First-principles data

Ni-Ir-Zn compound NiIr2Zn4 [I4/mmm] | r2SCAN | Ni 3d orbital occupancy per atom 9.1 | occupied Ni 3d band center relative to the Fermi level -1.44 eV | Ir 5d orbital occupancy per atom 8.6 | occupied Ir 5d band center relative to the Fermi level -2.63 eV | Zn 3d orbital occupancy per atom 10 | occupied Zn 3d band center relative to the Fermi level -7.16 eV